DFT results

Crystal & Space group & Functional & Computed lowest direct bandgap including spin-orbit interaction [eV] \\
\hline
RbHf2Cl9 & P2/c & r²SCAN+rVV10 & 4.33 \\
Ca₂CeThN₄ & P2/m & r2SCAN meta-GGA & 1.29 \\
BaSn₂F₁₀ & C2/c & r2SCAN meta-GGA & 5.48 \\
Li₂AgAsI₆ & R3 & r²SCAN+rVV10 & 2.01 \\
RaLa₂PdO₅ & P4/mbm & r2SCAN meta-GGA & 2.74 \\
RaAg₄S₃ & Cmcm & r2SCAN meta-GGA & 0.52 \\
Cs₄PbMg₃F₁₂ & R3̄m & r2SCAN meta-GGA & 5.44 \\
TlSnSbBr6 & P42nm & r²SCAN+rVV10 & 1.62 \\
RaSc₂(SeO₃)₄ & P1̄ & r2SCAN meta-GGA & 4.55 \\
Y3SbO7 & Cmcm & r2SCAN meta-GGA & 4.11 \\
BaGa2TeO6 & C2/c & r2SCAN meta-GGA & 3.53 \\
K₂BiHCl₆ & P1 & r²SCAN+rVV10 & 3.35 \\
Na₂HfS₃ & C2/m & r2SCAN meta-GGA & 2.59 \\
SnGeS4 & C2/m & r²SCAN+rVV10 & 1.38 \\
SrCuSbOSe2 & P21/m & r2SCAN meta-GGA & 1.28 \\
AgBiCl4 & C2/c & r²SCAN+rVV10 & 2.29 \\